DFT results

We ran HSE06 hybrid DFT on monoclinic BeSi4O9 (C2) and found that its HSE06 minimum direct CB1–CB2 splitting near the CBM is 1.49 eV and its smallest HSE06 direct gap between the first and second conduction bands near the band edge (up to 5 eV) is 1.49 eV.
When cubic Na3TeF (Pm-3m) (carriers: electrons) is calculated with HSE06 hybrid DFT, the HSE06 minimum direct CB1–CB2 splitting near the CBM is 1.7 eV and the smallest HSE06 direct gap between the first and second conduction bands near the band edge (up to 5 eV) is 1.70 eV.
When orthorhombic Mg3ZnO4 (Pmn2_1) is calculated with HSE06 hybrid DFT (remark: or more), the HSE06 minimum direct CB1–CB2 splitting near the CBM is 3 eV.
When ilmenite-type magnesium metastannate (R-3) is calculated with HSE06 hybrid DFT (remark: or more), the HSE06 minimum direct CB1–CB2 splitting near the CBM is 3 eV.